Calculated properties

At the PBEsol level, a neutral hydrogen interstitial in BiCu<sub>3</sub>S<sub>4</sub> (I-42m, no. 121) (32-site supercell, all Δμ = 0 relative to the elemental phases) shows a formation enthalpy of 0.10 eV.

According to HSE06, a neutral copper-site vacancy in CuNi<sub>5</sub>Ge<sub>2</sub> (Pbam, no. 55) (32-site supercell, all Δμ = 0 relative to the elemental phases) (remark: doubtful: it includes the strain energy of another functional's geometry) has a formation enthalpy of 0.88 eV.

According to PBEsol+D3(BJ), a neutral H interstitial in SrBiBS4 (P-1) (28-atom cell, from the pure elements) (remark: doubtful: it includes the strain energy of another functional's geometry) has a formation enthalpy of 1.03 eV.

According to r²SCAN+rVV10, a neutral native hafnium interstitial in Bi<sub>2</sub>Ni<sub>2</sub>HfMg (Fdd2, no. 43) (24-site supercell, all Δμ = 0 relative to the elemental phases) (remark: doubtful) has a formation enthalpy of 3.23 eV.

According to r2SCAN, a neutral Ag-on-Ti antisite in TiRuAgAl (I-4m2) (36-atom cell, from the pure elements) has a formation enthalpy of 0.61 eV.

According to LDA, a neutral gallium-on-nitrogen antisite (next to 1 Ga) in GaInCa<sub>2</sub>N<sub>2</sub> (P4mm, no. 99) (24-site supercell, all Δμ = 0 relative to the elemental phases) (remark: doubtful: it includes the strain energy of another functional's geometry) has a formation enthalpy of 3.87 eV.

At the PBEsol level, a neutral gallium-site vacancy in AlGa<sub>2</sub>In<sub>3</sub>As<sub>6</sub> (Pmm2, no. 25) (24-site supercell, all Δμ = 0 relative to the elemental phases) (remark: doubtful) shows a formation enthalpy of 3.15 eV.

According to vdW-DF-cx, a neutral carbon interstitial in IrRh<sub>3</sub>Ge<sub>4</sub> (Pm, no. 6) (32-site supercell, all Δμ = 0 relative to the elemental phases) (remark: doubtful: it includes the strain energy of another functional's geometry) has a formation enthalpy of 2.04 eV.

According to HSE06, a neutral phosphorus-site vacancy in a sheet of silicon monophosphide (64-atom cell, P-rich growth conditions) (remark: doubtful: it includes the strain energy of another functional's geometry) has a formation enthalpy of 3.39 eV.

According to PBEsol, a neutral Hf vacancy (site 1 of 2) in Hf4CuGaC2 (P-6m2) (32-atom cell, from the pure elements) has a formation enthalpy of 5.54 eV.

At the r²SCAN+D3(BJ) level, a neutral Ti vacancy (site 3 of 3) in SrTi2O5 (C2) (48-atom cell, from the pure elements) (remark: doubtful: it includes the strain energy of another functional's geometry) shows a formation enthalpy of 14.85 eV.

At the PBEsol level, a neutral indium-on-aluminum antisite (site 1 of 3) in Al<sub>3</sub>InN<sub>4</sub> (P2<sub>1</sub>, no. 4) (32-site supercell, all Δμ = 0 relative to the elemental phases) shows a formation enthalpy of 3.13 eV.

At the r2SCAN level, a neutral Ru-on-Cu antisite (site 8 of 8) in RuNiCu8Al2 (P3m1) (36-atom cell, from the pure elements) shows a formation enthalpy of -0.03 eV.

At the r2SCAN level, a neutral rhodium-site vacancy in AuPtRh<sub>2</sub>Mg<sub>4</sub> (R-3m, no. 166) (32-site supercell, all Δμ = 0 relative to the elemental phases) shows a formation enthalpy of 0.91 eV.

At the SOGGA level, a neutral oxygen interstitial in AlAu<sub>2</sub>Sr<sub>2</sub> (Fdd2, no. 43) (30-site supercell, all Δμ = 0 relative to the elemental phases) (remark: doubtful: it includes the strain energy of another functional's geometry) shows a formation enthalpy of -4.63 eV.

According to PBEsol, a neutral gallium-site vacancy (site 3 of 7) in Ga<sub>7</sub>P<sub>4</sub>AsSb<sub>2</sub> (Cm, no. 8) (28-site supercell, all Δμ = 0 relative to the elemental phases) (remark: doubtful: it relaxed to a cell whose proportions differ from the given one's by over 8%) has a formation enthalpy of 2.76 eV.